Calculated properties

compound  space group  system  theory  remark  result
cubic Y2O3  Ia-3  Si on Y's site, on the Y site with 6 O neighbours at a mean 2.28 Å, net spin 0 μB at charge +1 and 1 μB at charge 0  HSE06  one charge is never the lowest (negative U); the carrier changes its orbital on the way; such barriers missed their lab check, and real ones can be far lower  Marcus capture barrier (electron capture at charge +1) 0.03 eV
iPrOH adsorbed on aminated monoclinic HfO2(001), with 3.8 bridging NH2 and 3.8 bridging OH per nm²  -  coverage 0.95 per nm², intact  rev-vdW-DF2//r2SCAN+rVV10  not checked against measurements; the surface is metastable, as it has a lower form  adsorption energy (negative if bound) -0.97 eV
wurtzite GaN  P63mc  Fe on Ga's site next to interstitial N, charge +2, spin 2, about C1 symmetry, nucleus: Ga with 4 N at 1.93 to 1.96 Å, 3.18 Å from the atom with the most spin  HSE06  may be spin-contaminated; the isotropic part lacks core polarization  principal ⁶⁹Ga hyperfine value (smallest in size) 6.03 MHz; principal ⁶⁹Ga hyperfine value (middle in size) 6.69 MHz; principal ⁶⁹Ga hyperfine value (largest in size) 10.2 MHz
anatase TiO2 with 3 B for Ti and 1 interstitial B in 16 formula units  -  lowest arrangement found, stress-free, space group P1, the ideal anatase cell's axes a ≤ b, single domain at 0 K and fixed strain  r2SCAN+rVV10 with PBEsol's Born charges and ε∞  this method missed its lab check  permittivity between fields of ±1 MV/cm (along a) 33.9; polarization induced by 1 MV/cm (along a, in the stiffer sense) 2.87 μC/cm²; energy density stored at 1 MV/cm (along a, in the stiffer sense) 1.42 J/cm³; polarization induced by 1 MV/cm (along a, in the softer sense) 2.96 μC/cm²; energy density stored at 1 MV/cm (along a, in the softer sense) 1.49 J/cm³
β-Si3N4(0001) with NH2 and NH coverages of 6.0 and 6.0 nm⁻²  -  loss peak (mostly the N-C stretch of CH2 bonded to C and N) in the infrared difference spectrum (after less before, reacting groups only, field normal to the surface, 20 cm-1 line width) of the step N-Hf(NH2)(NEtMe)2* + NH3 → N-Hf(NH2)2(NEtMe)* + HNEtMe (earlier: Hf(NEtMe)4 binds at N-H and loses NEtMe as HNEtMe, then NH3 replaces the grafted group's NEtMe with NH2, releasing HNEtMe), 1.5 nm² supercell  r2SCAN+rVV10  such values missed their lab check in r2SCAN+rVV10; the product may have lower forms  harmonic wavenumber 1167 cm-1
substitutional Pd on the Ni site in amorphous Ni50Zr50  -  mean value over the sites sampled  RPBE on r2SCAN geometries  not checked against measurements; a learned potential made the glass; only 1 site gave a value; sites were chosen for an easy hop of the host's atom  binding energy to a neighbouring Ni vacancy (positive if they attract) -0.17 eV; barrier to hop into a neighbouring Ni vacancy 0.39 eV
bare SnO2(110) in the rutile structure  -  ordered monolayer of the sulfonic acid C12H26O3S (R-SO3H → RSO3* + H*, R = dodecyl, H* on a surface anion)  r2SCAN+rVV10 on rev-vdW-DF2 geometries  not checked against measurements; sensitive to the slab's thickness; a small difference, which magnifies errors  reaction energy per added molecule (on going from 2.33 to 3.11 per nm², negative if favourable) -3.0 eV
amorphous InGaZnO4 surface with 6.9 OH groups per nm²  -  band of the Al-O stretch of OH bonded to Al and In (one mode per cell) at the reacting site before the step O-AlCl2* + H2O → O-AlCl(OH)* + HCl (earlier: AlCl3 monomer binds at O-H and loses Cl as HCl), 1.2 nm² supercell  PBEsol  not checked against measurements; one small patch, and a learned potential made the glass  infrared intensity (per cell, field normal to the surface) 45 km/mol
SiI3N(CH3)2(ads) → SiI2N(CH3)2(ads) + I(ads) on tetragonal MoSi2(110) (Mo/Si termination)  -  -  harmonic transition-state theory on optB88-vdW//rev-vdW-DF2  the same calculation in rev-vdW-DF2 missed its lab check on barriers; an adsorbate has partly split; only an estimate, as no saddle converged; further bonds break past the saddle  log10 of the backward rate constant in s⁻¹ (300 °C, per site at unit coverages) 1.5
amorphous Al2O3 with a surface OH density of 7.2 nm⁻²  -  Ta atom (bonded to 5 N, and to O of the surface) of intact adsorbed Ta(NMe2)5, areal coverage of 0.45 per square nanometer  r2SCAN ΔSCF on r2SCAN+rVV10 geometries  its lab check passed, but had no case like this; one small patch, and a learned potential made the glass; the surface is metastable, as it has a lower form; partly dissociated, with a bond stretched by over 18%; its calibration, in a metal, may not carry over; at best metastable, as a reacted form is lower; a bond of the surface opens; less sure for a transition metal in a compound  core-level Ta 4f7/2 binding energy (from the vacuum level of the adsorbate-free surface, calibrated to one measured line) 29.46 eV
substitutional P on the Ti site in amorphous Ti38B25N37  -  mean value over the sites sampled  r2SCAN  not checked against measurements; a learned potential made the glass; some hops don't start from their lowest state; sites were chosen for an easy hop of the host's atom  barrier to hop into a neighbouring Ti vacancy 1.24 eV
host O atom near the interface of HfO2 on Si(001)  -  0.1 Å into the amorphous HfO2 from interface 2, the lower (001) face of Si against HfO2, total charge +1, reaction: H in a bond of the channel → H on the interface's O  HSE06  one path at one site in one model; an end point may not be fully relaxed; the path dips below its end; not checked against measurements  reaction energy (final less initial state) 0.41 eV
Si(100)(2×1) with two H atoms per dimer (one on each Si)  -  etch step H2O2(g) → H2O (near the surface, with no covalent bond to it) + O (on the site's neighbour Si and a further Si), with the surface's Si-Si parted (the first reaction of H2O2 near the Si-Si back bond of (*Si)2(*SiH)SiH; biaxially strained by +2%), 1.23 nm² supercell  transition-state theory on RPBE//r2SCAN+rVV10  r2SCAN+rVV10 missed its lab check on barriers; another bond may react more easily  log10 of the rate of crossing the barrier in s⁻¹ (from the gas at 1 Torr, per free site, 25 °C) -12.9; log10 of the rate of crossing the barrier in s⁻¹ (from the gas at 1 Torr, per free site, 250 °C) -6.4; log10 of the rate of crossing the barrier in s⁻¹ (from the gas at 1 Torr, per free site, 600 °C) -2.7
hydroxylated α-cristobalite SiO2(101) with 4.9 single silanols per nm²  -  reaction O-Mn(EtCp)* + H2O → O-Mn(OH)* + EtCpH (co-reactant's ligand exchange; following O-H* + Mn(EtCp)2 → O-Mn(EtCp)* + EtCpH; the grafted Mn is bonded to one O and one OH of the surface), surface cell area 1.63 nm²  r2SCAN+rVV10  not checked against measurements  adsorption energy before reaction (negative if bound) -0.79 eV; reaction energy (from the separated reactants to the separated products) 0.10 eV; reaction energy (from the separated reactants to the adsorbed products, before desorption) -0.70 eV; desorption energy of the gaseous product 0.80 eV
H2O2* → OOH* + H* on Ir(111) at a MeCp precoverage of 1.9 nm⁻²  -  1.61 nm² surface supercell  RPBE//rev-vdW-DF2  not checked against measurements; an adsorbed state may be short-lived  reaction energy (each species adsorbed separately) -0.08 eV
reaction SiCl* → Cl* + Si* on Si-terminated NbSi2(10-12) precovered with 3.9 N per nm²  -  1.53 nm² surface supercell  r2SCAN+rVV10//rev-vdW-DF2  the same calculation in rev-vdW-DF2 missed its lab check on clean surfaces' barriers; the layer has a lower arrangement that the search missed; the surface itself rearranges; the search may have missed a lower arrangement of the layer  energy of the transition state less that on the clean surface, both relative to the gas -0.13 eV
reaction Al(CH3CH(CH2)CH3)2(dmap)* → Al(CH3CH(CH2)CH3)(dmap)* + CH3CH(CH2)CH3* on Al-terminated NiAl(100)  -  dmap: 1-dimethylamino-2-propoxide  rev-vdW-DF2  this method missed its lab check  activation barrier from the adsorbed reactant 0.41 eV; energy of the transition state relative to the gas-phase reactant -2.20 eV
cubic Al4Sb3As  #215  W in an interstitial position, alloy with an ordered atomic arrangement  r2SCAN+rVV10  -  Bader charge of the W atom (defect charge +2) -0.04 e; Bader charge of the W atom (defect charge +1) -0.35 e; Bader charge of the W atom (defect charge 0) -0.67 e
monoclinic gallia  -  Be dopant on a Ga site neighboring an In dopant on a Ga site, charge +1, spin 1, on the Ga site with 4 O at a mean 1.84 Å and the Ga site with 6 O at a mean 2.00 Å, about C1 symmetry, nucleus: Ga with 4 O at 1.82 to 1.93 Å, 3.2 Å from the atom with the most spin  PBEsol on HSE06 geometries  -  net spin on the atom (in its Voronoi cell) -0.004 electrons
AlN (0001) face with adsorbed fluorine (F/top-layer Al atomic ratio = 0.75)  -  surface Al atom (bonded to F and 3 N; 1.7 Å below the adsorbate-free surface's top heavy atom) beside reacted SiH2Cl2 (split into ClH2Si (on Al and F) and Cl (on Al)), areal coverage of 1.00 per square nanometer  r2SCAN on r2SCAN+rVV10 geometries  the slab has an unscreened polarization field; other products may be lower  Bader charge of Al (ground state) 2.43 e; Bader charge of Al (with the core hole, counting its charge) 2.77 e
atomic F adsorbed on Si-terminated MnP-type RhSi(011) (axes b < a < c) precovered with 10.1 F per nm²  -  1.58 nm² surface supercell  rev-vdW-DF2  this method missed its lab check on clean surfaces; the surface itself rearranges; the layer has a lower arrangement that the search missed; may include a further rebuilding of the surface  adsorption energy (negative if bound) -4.93 eV
silicon-rich a-SiN:H ([H] = 13 at.%, cell composition Si52N56H16)  -  reaction Si-Si + NH3 → Si-NH2 + H-Si of one molecule with one Si-Si bond, one 2.43 Å Si–Si bond picked for a low transition state, attacked Si bonded to 3 N and 1 Si, leaving Si bonded to 1 H, 2 N and 1 Si at 106°, 110° and 117° to the bond  r2SCAN+rVV10  the glass is a bond-switching model  zero-point correction to the energy of the molecule beside the bond before it reacts (relative to the free gas and the empty glass) 0.12 eV
amorphous In2O3  -  reaction In-O + NH3 → In-NH2 + H-O of one molecule with one In-O bond, mean over 3 typical bonds  r2SCAN+rVV10  barely checked against measurements; a learned potential made the glass; probably about 0.2 eV too low, to judge by coupled cluster on molecules; the search is unsure in glasses with a metal; at some sites the attacked bond doesn't fully break; at some sites it includes a lasting rearrangement of the glass  transition-state energy (relative to the free gas and the empty glass) 2.61 eV
cubic ruthenium monoaluminide  #221  substitutional Si on the Ru site at the [001](110) unstable stacking fault  PBEsol on r2SCAN geometries  not checked against measurements; the straight path's top, though a path that relaxes sideways is lower  segregation energy (on the site nearest the fault plane, negative if bound) -0.113 eV; segregation energy (on the site near the fault that is lowest in r2SCAN, but not in this method, negative if bound) -0.022 eV